monoclinic ZrO₂(1̄11) hydroxylated to 4.5 bridged OH groups/nm², C atom (bonded to 3 H and C) of intact adsorbed EtI, at a coverage of 0.75/nm² by PBEsol ΔSCF on r²SCAN+rVV10 geometries (remark: not checked against measurements) → core-level C 1s binding-energy shift (relative to C bonded to 3 H and C in gaseous EtI) -0.90 eV
AlN(0001), with three F for every four top Al atoms, C atom (bonded to 3 H and N; C-N 1.50 Å) of intact adsorbed HNMe2, coverage 1.00 per nm² by r²SCAN ΔSCF on r²SCAN+rVV10 geometries (remark: not checked against measurements; the slab has an unscreened polarization field; a bond of the surface opens) → core-level C 1s binding-energy shift (relative to C bonded to 3 H and N in gaseous HNMe2) -0.36 eV, initial-state part of the C 1s shift (relative to C bonded to 3 H and N in gaseous HNMe2) 0.86 eV, final-state (screening) part of the C 1s shift (relative to C bonded to 3 H and N in gaseous HNMe2) -1.22 eV
F-covered Si(100)-p(2×1) with all dimers doubly occupied (one F per dimer Si), C atom (in C4H10Al; bonded to 2 H, C and Al; one of 2 alike) of reacted AlEt3 (split into C4H10AlF (with F from the slab, on F) and C2H5 (on Si)), at a coverage of 0.85/nm² by r²SCAN ΔSCF on r²SCAN+rVV10 geometries (remark: not checked against measurements; other products may be lower) → core-level C 1s binding-energy shift (relative to C bonded to 2 H, C and Al in gaseous AlEt3) -0.43 eV, initial-state part of the C 1s shift (relative to C bonded to 2 H, C and Al in gaseous AlEt3) 0.81 eV, final-state (screening) part of the C 1s shift (relative to C bonded to 2 H, C and Al in gaseous AlEt3) -1.24 eV
low-cristobalite SiO₂ (101) facet terminated by single silanols at 4.9/nm², C atom (in a molecule with no bond to the surface; bonded to H, 2 C and Mo; one of 12 alike) of intact adsorbed Mo(C6H6)2, at a coverage of 0.61/nm² by r²SCAN ΔSCF on r²SCAN+rVV10 geometries (remark: not checked against measurements) → core-level C 1s binding-energy shift (relative to C bonded to H, 2 C and Mo in gaseous Mo(C6H6)2) 0.09 eV, initial-state part of the C 1s shift (relative to C bonded to H, 2 C and Mo in gaseous Mo(C6H6)2) 0.64 eV, final-state (screening) part of the C 1s shift (relative to C bonded to H, 2 C and Mo in gaseous Mo(C6H6)2) -0.55 eV
clean (0001) surface of cobalt, C atom (in C6H15NSi; bonded to H, N and 2 C; one of 2 alike) of reacted SiH3(NiPr2) (split into C6H15NSi (on Co) and 2 × H (on Co)), at a coverage of 1.19/nm² by PBEsol ΔSCF on r²SCAN+rVV10 geometries (remark: not checked against measurements; other products may be lower; the hole is probably overscreened in this small cell) → core-level C 1s binding-energy shift (relative to C bonded to H, N and 2 C in gaseous SiH3(NiPr2), after adding the adsorbate-free surface's work function) -0.35 eV
bare Ge(100) p(2×2) surface with tilted dimers, C atom (in C9H17N2Zr; bonded to 3 H and N; one of 4 alike) of the adsorbed product of the step ZrCp(NMe2)3 → Zr(C5H5)(NMe2)2* + NMe2*, at a coverage of 0.78/nm² by PBEsol ΔSCF on r²SCAN+rVV10 geometries (remark: not checked against measurements; the product may have lower forms) → core-level C 1s binding-energy shift (relative to C bonded to 3 H and N in gaseous ZrCp(NMe2)3) -0.32 eV
bare β-Si3N4(10-10), C atom (in C6H6N; bonded to H and 2 C; one of 4 alike) of reacted aniline (split into C6H6N (on Si) and H (on N)), coverage 0.76 per nm² by PBEsol ΔSCF on r²SCAN+rVV10 geometries (remark: not checked against measurements; other products may be lower; less sure, as electrons probably drifted into a level that the hole pulls down) → core-level C 1s binding-energy shift (relative to C bonded to H and 2 C in gaseous aniline, a weighted mean over 5 such atoms) 0.97 eV
bare MgO(100), C atom (in C4F5; bonded to 2 C and F; C-C 1.33 to 1.40 Å, C-F 1.44 Å) of reacted hexafluorobutadiene (split into C4F5 (on Mg and O) and F (on Mg)), coverage 0.71 per nm² by PBEsol ΔSCF on r²SCAN+rVV10 geometries (remark: not checked against measurements; other products may be lower) → core-level C 1s binding-energy shift (relative to C bonded to 2 C and F in gaseous C4F6) -2.40 eV
clean (111) surface of iridium, C atom (in C3NiO3; bonded to O and Ni) of the adsorbed product of the step Ni(CO)4 → Ni(CO)3* + CO*, at a coverage of 0.98/nm² by PBEsol ΔSCF on r²SCAN+rVV10 geometries (remark: not checked against measurements; the product may have lower forms) → core-level C 1s binding-energy shift (relative to C bonded to O and Ni in gaseous Ni(CO)4, after adding the adsorbate-free surface's work function) -2.51 eV
a-InGaZnO₄ functionalized with OH at 6.9 groups/nm², C atom (in C6H17HfN2O; bonded to 3 H and N; C-N 1.45 Å) of the adsorbed product of the step O-Hf(NEtMe)3* + H2O → O-Hf(NEtMe)2(OH)* + HNEtMe (earlier: Hf(NEtMe)4 binds at O-H and loses NEtMe as HNEtMe), at a coverage of 0.86/nm² by HSE06 ΔSCF on r²SCAN+rVV10 geometries (remark: not checked against measurements; one small patch, and a learned potential made the glass; the surface is metastable, as it has a lower form; the product may have lower forms) → core-level C 1s binding-energy shift (relative to C bonded to 3 H and N in gaseous Hf(NEtMe)4, a mean over 4 such atoms) -1.00 eV
4H-SiC, defect pair of a Ti atom occupying a Si lattice site and a F atom occupying a C lattice site, 4H polytype, charge +1, on the C site with 4 Si at 1.88 to 1.90 Å and the Si site with 4 C at 1.88 to 1.89 Å, atom: C with 3 Si at 1.86 to 1.88 Å and 1 Ti at 1.98 Å, 2.0 Å from the defect by HSE06 ΔSCF on r²SCAN geometries (remark: such values missed their lab check) → core-level C 1s binding-energy shift (relative to the same site in the perfect crystal) -0.07 eV, core-level C 1s binding-energy shift (relative to the mean over C's sites in the perfect crystal) -0.09 eV
amorphous HfO2 with 6.7 F per nm², C atom (bonded to 2 H, C and Al; C-C 1.54 Å, C-Al 1.96 Å) of intact adsorbed AlEt3, coverage 0.84 per nm² by HSE06 ΔSCF on r²SCAN+rVV10 geometries (remark: not checked against measurements; one small patch, and a learned potential made the glass; the surface is metastable, as it has a lower form) → core-level C 1s binding-energy shift (relative to C bonded to 2 H, C and Al in gaseous AlEt3) -0.88 eV
uncovered, distorted (100) face of TaN in its cubic phase, C atom (bonded to 3 F and C; one of 2 alike) of intact adsorbed hexafluoroacetylacetone (enol), at a coverage of 0.65/nm² by r²SCAN ΔSCF on r²SCAN+rVV10 geometries (remark: not checked against measurements; the thin slab distorts; the surface is metastable, as it has a lower form; the slab is probably too thin, so it may be 0.4 eV off) → core-level C 1s binding-energy shift (relative to C bonded to 3 F and C in gaseous Hhfac, a mean over 2 such atoms, after adding the adsorbate-free surface's work function) -3.30 eV, initial-state part of the C 1s shift (relative to C bonded to 3 F and C in gaseous Hhfac, a mean over 2 such atoms, after adding the adsorbate-free surface's work function) -1.16 eV, final-state (screening) part of the C 1s shift (relative to C bonded to 3 F and C in gaseous Hhfac, a mean over 2 such atoms, after adding the adsorbate-free surface's work function) -2.14 eV
clean (111) surface of copper, C atom (bonded to 3 H and N; one of 6 alike) of intact adsorbed HfCp(NMe2)3, at a coverage of 0.67/nm² by r²SCAN ΔSCF on r²SCAN+rVV10 geometries (remark: not checked against measurements) → core-level C 1s binding-energy shift (relative to C bonded to 3 H and N in gaseous HfCp(NMe2)3, after adding the adsorbate-free surface's work function) -0.27 eV
bare Ru(0001), C atom (bonded to H and C, and to 3 Ru of the surface) of intact adsorbed dicobalt hexacarbonyl tert-butylacetylene, coverage 0.63 per nm² by PBEsol ΔSCF on r²SCAN+rVV10 geometries (remark: not checked against measurements; partly dissociated, with a bond stretched by over 18%) → core-level C 1s binding-energy shift (relative to C bonded to H, C and 2 Co in gaseous CCTBA, after adding the adsorbate-free surface's work function) -0.98 eV
alpha-Al₂O₃ (No. 167), defect pair of a La atom occupying an Al lattice site and a C atom occupying an O lattice site, charge 0, atom: C with 1 O at 1.71 Å, 3 Al at 1.90 to 1.98 Å and 1 La at 2.19 Å, part of the defect by PBEsol ΔSCF on r²SCAN geometries (remark: such values missed their lab check; less sure, as charge may have moved towards the hole) → core-level C 1s binding-energy shift (relative to C on Al's site at charge +1) -8.45 eV
clean (110) surface of tantalum, C atom (in CH3; bonded to 3 H, and to 3 Ta of the surface) of reacted Pt(MeCp)Me3 (split into C8H13Pt (on Ta) and CH3 (on Ta)), at a coverage of 0.81/nm² by r²SCAN ΔSCF on r²SCAN+rVV10 geometries (remark: not checked against measurements; other products may be lower) → core-level C 1s binding-energy shift (relative to C bonded to 3 H and Pt in gaseous Pt(MeCp)Me3, after adding the adsorbate-free surface's work function) -0.42 eV, initial-state part of the C 1s shift (relative to C bonded to 3 H and Pt in gaseous Pt(MeCp)Me3, after adding the adsorbate-free surface's work function) 1.96 eV, final-state (screening) part of the C 1s shift (relative to C bonded to 3 H and Pt in gaseous Pt(MeCp)Me3, after adding the adsorbate-free surface's work function) -2.38 eV
hydroxylated β-Ga2O3(010), with 5.8 terminal OH and 5.8 bridging OH per nm², C atom (bonded to H and 2 O) of intact adsorbed HCOOH, coverage 0.73 per nm² by r²SCAN ΔSCF on r²SCAN+rVV10 geometries (remark: not checked against measurements; partly dissociated, with a bond stretched by over 18%; at best metastable, as a reacted form is lower; less sure, as electrons probably drifted into a level that the hole pulls down) → core-level C 1s binding-energy shift (relative to C bonded to H and 2 O in gaseous HCOOH) -1.40 eV, final-state (screening) part of the C 1s shift (relative to C bonded to H and 2 O in gaseous HCOOH) -1.99 eV
gaseous chlorodimethylgallium (GaMe2Cl), C atom (bonded to 3 H and Ga; one of 2 alike), gas phase, single molecule by all-electron r²SCAN ΔSCF on r²SCAN+rVV10 geometries (remark: its lab check passed, but lacked some of these elements) → core-level C 1s binding-energy shift (relative to C bonded to 4 H in gaseous CH4) -0.62 eV
h-BN, defect pair of a C atom occupying a B lattice site and an Al atom occupying a B lattice site, at the measured lattice, charge +1, atom: C with 3 N at 1.33 to 1.39 Å, part of the defect by PBEsol ΔSCF on r²SCAN geometries (remark: such values missed their lab check) → core-level C 1s binding-energy shift (relative to C on N's site at charge -1) 9.36 eV